Computed values

At the r2SCAN on HSE06 geometries level, a silver dopant on an indium site in bixbyite indium oxide (No. 206) (charge -1, spin 1/2, on the In site with 6 O at a mean 2.19 Å, about C2 symmetry, nucleus: In with 6 O at 2.15 to 2.23 Å, 3.34 Å from the atom with the most spin, mean of 2 alike) (remark: the isotropic part lacks core polarization) shows an isotropic ¹¹⁵In hyperfine coupling a of -52.2 MHz and an axial ¹¹⁵In hyperfine coupling b (A∥ = a + 2b) of 0.72 MHz.
According to r2SCAN on HSE06 geometries, an arsenic dopant on an indium site in zinc-blende indium phosphide (charge +1, spin 1/2, about Td symmetry, nucleus: In with 4 P at 2.55 to 2.61 Å, 2.61 Å from the atom with the most spin, mean of 12 alike) (remark: the isotropic part lacks core polarization; in a test radical the isotropic part was over 25% off the all-electron value) has an isotropic ¹¹⁵In hyperfine coupling a of -13.8 MHz and an axial ¹¹⁵In hyperfine coupling b (A∥ = a + 2b) of 1.28 MHz.
At the DD-PBE0 on HSE06 geometries level, a complex of a lithium dopant on a zinc site and a magnesium dopant on a zinc site in IGZO (InGaZnO4) (No. 10) (Ga and Zn ordered in rows, charge +1, spin 1, about Cs symmetry, nucleus: In with 6 O at 2.15 to 2.26 Å, 3.1 Å from the atom with the most spin, mean of 2 alike) (remark: the isotropic part lacks core polarization) shows an isotropic ¹¹⁵In hyperfine coupling a of -13.7 MHz and an axial ¹¹⁵In hyperfine coupling b (A∥ = a + 2b) of -0.38 MHz.